Simulation summary

With DFT-PBEsol, we obtain for the (001) facet of ordered Sn0.5Ge0.5O2 (C2/m) (22.3 Å slab) an electron affinity χ of 6.04 eV. Calculations on the (010) facet of ordered In0.2Al0.8As0.4Sb0.6 (Cm) (6.4 Å slab) with DFT-r2SCAN yield an electron affinity χ of 4.81 eV. Calculations on the (100) surface of ZrS2 (P21/m) (19.2 Å film) with DFT (LDA) yield an electron affinity χ of 5.21 eV. Calculations on the (100) facet of Bi2ZnCaBa (Cmc21) (4.8 Å slab) with DFT-PBEsol yield an electron affinity χ of 2.59 eV. With HISS+SOC, we obtain for the (11-20) surface of ScTlGeBr6 (P312) (10.5 Å film) an electron affinity χ of 3.27 eV. With DFT-PBEsol, we obtain for the (100) facet of HfCa2O4 (Pbam) (5.7 Å slab) an electron affinity χ of 3.09 eV. Calculations on a freestanding sheet of WSTe (Pm) (2 layers thick) with sX-LDA yield an electron affinity χ of 4.08 eV. With DFT-r2SCAN, we obtain for the (010) facet of HfY2MgO6 (P21/c) (8.5 Å slab) an electron affinity χ of 2.35 eV. Calculations on the (100) facet of okayamalite (Ca2B2SiO7) (3.5 Å slab) with DFT-PBEsol yield an electron affinity χ of 1.77 eV. With DFT-PBEsol, we obtain for a (100) film of CdHgS2 (about 10 Å thick ({110} on the underlying cubic axes), with Te for the outermost S) an electron affinity χ of 4.30 eV. Calculations on the (11-20) surface of In5N2PAs2 (R3m) (7.9 Å film) with DFT (LDA) yield an electron affinity χ of 4.73 eV. With WC, we obtain for the (010) facet of ordered Mg0.5Cd0.5S (Pmmn) (10.6 Å slab) an electron affinity χ of 3.93 eV. Calculations on a freestanding sheet of ScSCl (Pmmn) (3 layers thick) with TASK yield an electron affinity χ of 4.22 eV. With DFT (LDA), we obtain for the (11-20) surface of MgCd3SeTe3 (P3m1) (6.8 Å film) an electron affinity χ of 3.79 eV. Calculations on the (100) facet of Bi2Ba4O (I4mm) (5.2 Å slab) with DFT-HSE06 yield an electron affinity χ of 1.47 eV. With r2SCAN+SOC, we obtain for the (001) facet of IrPTe (Pbca) (6.1 Å slab) an electron affinity χ of 4.21 eV. With DFT-HSE06, we obtain for the (100) facet of SnPbS2 (Pmmn) (8.2 Å slab) an electron affinity χ of 3.22 eV. With DFT-PBEsol, we obtain for the (010) facet of Ag2SrGeS4 (Pmn21) (13.0 Å slab) an electron affinity χ of 4.14 eV. Calculations on the (010) surface of AgF2 (Pbcn) (5.3 Å film) with DFT-r2SCAN yield an electron affinity χ of 7.40 eV. Calculations on the (100) facet of PbRb2O3 (Pnma) (9.1 Å slab) with HSE03 yield an electron affinity χ of 3.30 eV. Calculations on the (100) facet of PbSr4Se5 (I4/m) (19.6 Å slab) with DFT-HSE06 yield an electron affinity χ of 2.14 eV. With DFT-r2SCAN, we obtain for the (110) facet of HfZnN2 (I-42d) (8.3 Å slab) an electron affinity χ of 2.52 eV. With DFT-r2SCAN, we obtain for the (001) facet of CdRb2F4 (I4/mmm) (20.7 Å slab) an electron affinity χ of 1.41 eV. With DFT-HSE06, we obtain for the (001) facet of ordered KTe0.5Se1.5 (P21/c) (6.3 Å slab) an electron affinity χ of 2.82 eV. Calculations on the (11-20) facet of ordered Rb2Se0.5Te0.5 (R-3m) (5.8 Å slab) with DFT-HSE06 yield an electron affinity χ of 1.43 eV. With HISS+SOC, we obtain for the (10-10) facet of TlBaSb (P63mc) (12.6 Å slab) an electron affinity χ of 2.85 eV. With DFT-HSE06, we obtain for the (11-20) facet of CrCdTlCl6 (P312) (13.0 Å slab) an electron affinity χ of 4.96 eV. Calculations on a freestanding sheet of RhBr3 (rhodium bromide) with HISS yield an electron affinity χ of 4.15 eV. Calculations on a (10-11) film of ZrGe2O6 (about 12 Å thick (on the ordered crystal's own axes)) with SOGGA yield an electron affinity χ of 3.85 eV. With DFT-PBEsol, we obtain for the (110) surface of Cs2Ga2As2O (C2/m) (11.4 Å film) an electron affinity χ of 1.84 eV. Calculations on the (010) facet of MgBa3Ge2 (Ibam) (7.7 Å slab) with DFT (LDA) yield an electron affinity χ of 0.90 eV. With DFT-HSE06, we obtain for the (100) facet of Si2CGe (Fmm2) (7.0 Å slab) an electron affinity χ of 4.05 eV.